Computed values

We ran ωB97M-V//r2SCAN+rVV10 on AlMe3 adsorbed on bare Ge(100), with buckled dimers (p(2×2)) (coverage 0.78 per nm², reacted: split into AlC2H6 (on Ge) and CH3 (on Ge), 1 Al-C bond opened) (remark: the same calculation in r2SCAN+rVV10 missed its lab check; counts from the monomer, though the vapour can be largely dimers; other products may be lower) and found that its reactive adsorption energy from the gas (negative if exothermic) is -2.02 eV.
We ran G₀W₀@r2SCAN + r2SCAN relaxation energies on a Ru-on-Si substitution in zinc-blende Ge₀.₅Si₀.₅ (remark: less sure for a partly filled d or f shell; a charge may not be stable; not converged with the cell's size; not checked against measurements) and found that its transition level above valence band (0/-1) is 1.11 eV.